Calculated properties

According to MACE-MPA-0 (machine-learned potential), the cobalt manganese nickel sulfide CoMnNiS₄ (space group Imma) has a ΔH_f of -0.54 eV atom⁻¹.
According to PBEsol, the Ru-Rh-Pt compound Ru₇Rh₂Pt₅ (space group P3m1) (+0.8% biaxial strain in the (10-10) plane) has a cell volume per atom of 14.1 Å³ per atom.
Measurements on O4SiZr (phase not stated) at ambient pressure find a band gap of 6.5 eV. At the PBE0@PBE level, reidite (O₄SiZr) (at 3 GPa) shows a calculated energy band gap of 7.28 eV.
At the PBEsol level, the tin zinc oxide SnZn₄O₅ (space group Imm2) shows a cell volume per atom of 13.0 Å³ per atom.
At the GW (G₀W₀@PBE) level, the yttrium aluminum nitride YAlN₂ (space group P3m1) shows a calculated energy band gap of 2.53 eV.
According to HSE06@PBE, a 2D sheet of YCl₃ (yttrium(III) chloride) (-0.75% biaxial strain in its plane) has a calculated E_g (direct) of 6.704 eV.
At the PBE level, the lead niobium zirconium oxide Pb₂NbZrO₆ (space group Fm3̄m) shows a ΔH_f of -2.19 eV atom⁻¹.
According to r²SCAN, a sheet of AlI3 has a calculated energy band gap of 2.88 eV.